DFT results

Q: What does DD-PBE0 on HSE06 geometries give for Al on Ti's site next to a vacancy of O in tetragonal SrTiO3 in I4/mcm (charge +2, spin 1/2, on the O site with 4 Sr and 2 Ti at a mean 2.49 Å, about C1 symmetry, nucleus: Sr with 11 O at 2.63 to 2.88 Å, 2.78 Å from the atom with the most spin, mean of 2 alike) (remark: some of the distortion may be the host's own; the isotropic part lacks core polarization)?
A: The isotropic ⁸⁷Sr hyperfine coupling constant is 1.00 MHz and the axial hyperfine constant b(⁸⁷Sr) (with A∥ = a + 2b) is -0.33 MHz.